| Formula | Symmetry | Case | Theory | Remark | Result |
|---|---|---|---|---|---|
| Na$_5$NpO$_6$ | C2/m | ε$_{biax}$ = +0.75% in the (100) plane | PBEsol | - | lowest optical-branch frequency at the BZ center (negative for an imaginary mode) 52.88 cm⁻¹; mean electronic dielectric constant ε$_∞$ 3.395; long-wavelength refractive index n$_∞$ averaged over polarisation directions 1.843 |
| GeHf$_2$O$_8$Zr | I$\bar{4}$2m | - | PBEsol | - | lowest optical-branch frequency at the BZ center (negative for an imaginary mode) 90.52 cm⁻¹; mean electronic dielectric constant ε$_∞$ 5.010; long-wavelength refractive index n$_∞$ averaged over polarisation directions 2.238; linear birefringence (e-ray index minus o-ray index) -0.075 |
| Be$_6$CdHgTe$_8$ | F$\bar{4}$3m | - | MACE-MPA-0 (machine-learned potential) | - | lowest optical-branch frequency at the BZ center (negative for an imaginary mode) 43.11 cm⁻¹ |
| gray As | R-3m | - | PBEsol+D3(BJ) | - | lowest optical-branch frequency at the BZ center (negative for an imaginary mode) 154.0 cm⁻¹ |
| Al$_3$In$_3$S$_2$Te$_4$ | Cm | - | MACE-MPA-0+D3(BJ) (machine-learned potential) | - | lowest optical-branch frequency at the BZ center (negative for an imaginary mode) 33.34 cm⁻¹ |
| CeInNi$_2$ | Fm$\bar{3}$m | - | SevenNet-0 (machine-learned potential) | - | lowest optical-branch frequency at the BZ center (negative for an imaginary mode) 41.77 cm⁻¹ |
| CoFePdPt | Pmmm | - | MACE-MPA-0 (machine-learned potential) | - | lowest optical-branch frequency at the BZ center (negative for an imaginary mode) 106.6 cm⁻¹ |
| NaCrSe2 | P-3m1 | - | r²SCAN | - | lowest optical-branch frequency at the BZ center (negative for an imaginary mode) 125.8 cm⁻¹ |
| RbAsCl4 | C2 | - | SevenNet-l3i5 (machine-learned potential) | doubtful: it relaxed to a cell whose proportions differ from the given one's by over 8% | lowest optical-branch frequency at the BZ center (negative for an imaginary mode) 31.87 cm⁻¹ |
| AuLiO$_4$Sr$_2$ | P4/mmm | - | PBEsol | - | lowest optical-branch frequency at the BZ center (negative for an imaginary mode) 99.49 cm⁻¹ |
| B$_6$ScTi$_2$ | P6/mmm | - | HSE06 | - | lowest optical-branch frequency at the BZ center (negative for an imaginary mode) 283.5 cm⁻¹ |
| Al$_5$AsInSb$_5$ | P3m1 | - | MACE-MPA-0 (machine-learned potential) | - | lowest optical-branch frequency at the BZ center (negative for an imaginary mode) 27.62 cm⁻¹ |
| MoP | P6$_3$/mmc | ε$_{biax}$ = +2% in the (0001) plane | LDA | - | lowest optical-branch frequency at the BZ center (negative for an imaginary mode) 179.0 cm⁻¹ |
| CoNi$_3$ | I4/mmm | - | PET-OMat-S (machine-learned potential) | - | lowest optical-branch frequency at the BZ center (negative for an imaginary mode) 153.8 cm⁻¹ |
| Cu2HfTe3 | Imm2 | - | PBEsol | - | lowest optical-branch frequency at the BZ center (negative for an imaginary mode) 19.97 cm⁻¹ |
| Pd4NiAgIn6 | I4/mmm | - | SevenNet-0 (machine-learned potential) | - | lowest optical-branch frequency at the BZ center (negative for an imaginary mode) -37.39 cm⁻¹ |
| CSbV$_6$ | R$\bar{3}$ | - | MACE-MPA-0 (machine-learned potential) | - | lowest optical-branch frequency at the BZ center (negative for an imaginary mode) 101.0 cm⁻¹ |
| InB2NSb2 | P3m1 | - | PET-MAD-S 1.6 (machine-learned potential) | - | lowest optical-branch frequency at the BZ center (negative for an imaginary mode) 63.76 cm⁻¹ |
| CaScAl6 | P4/mmm | - | PET-OMat-S (machine-learned potential) | - | lowest optical-branch frequency at the BZ center (negative for an imaginary mode) 149.8 cm⁻¹ |
| phenanthrene (C$_{14}$H$_{10}$) | - | - | rVV10 | - | lowest optical-branch frequency at the BZ center (negative for an imaginary mode) 36.27 cm⁻¹ |
| Mg$_3$Pt$_2$Sn$_2$ | R$\bar{3}$m | - | PBEsol | - | lowest optical-branch frequency at the BZ center (negative for an imaginary mode) 49.24 cm⁻¹ |
| NiIr2Cu5 | Pmmm | - | PET-OMat-S (machine-learned potential) | - | lowest optical-branch frequency at the BZ center (negative for an imaginary mode) 83.21 cm⁻¹ |
| NaCuSe | P63/mmc | - | WC | - | lowest optical-branch frequency at the BZ center (negative for an imaginary mode) 48.64 cm⁻¹ |
| C$_2$N$_5$Nb$_6$Ti | Imm2 | - | SevenNet-0 (machine-learned potential) | - | lowest optical-branch frequency at the BZ center (negative for an imaginary mode) -141.1 cm⁻¹ |
| KLiNb$_2$S$_6$ | R3 | - | SevenNet-0 (machine-learned potential) | - | lowest optical-branch frequency at the BZ center (negative for an imaginary mode) 53.78 cm⁻¹ |
| UTi2 | Fd-3m | - | r²SCAN | - | lowest optical-branch frequency at the BZ center (negative for an imaginary mode) 62.07 cm⁻¹ |
| B$_4$NbTa$_2$ | Immm | - | PET-OMat-S (machine-learned potential) | - | lowest optical-branch frequency at the BZ center (negative for an imaginary mode) 146.0 cm⁻¹ |
| LaDyNi4Ga2 | P-6m2 | - | PET-OMat-S (machine-learned potential) | - | lowest optical-branch frequency at the BZ center (negative for an imaginary mode) 62.45 cm⁻¹ |
| Ag$_3$GeLa$_3$Si$_2$ | P$\bar{6}$2m | - | r²SCAN | - | lowest optical-branch frequency at the BZ center (negative for an imaginary mode) 75.35 cm⁻¹ |
| Hf2Al | Cmcm | - | MACE-MPA-0 (machine-learned potential) | - | lowest optical-branch frequency at the BZ center (negative for an imaginary mode) 43.50 cm⁻¹ |
| HfSi6C7 | Imm2 | - | PET-OMat-S (machine-learned potential) | - | lowest optical-branch frequency at the BZ center (negative for an imaginary mode) 102.1 cm⁻¹ |
| Ca$_2$LaNaSe$_4$ | Cmmm | - | PET-OMAD-S (machine-learned potential) | - | lowest optical-branch frequency at the BZ center (negative for an imaginary mode) 57.10 cm⁻¹ |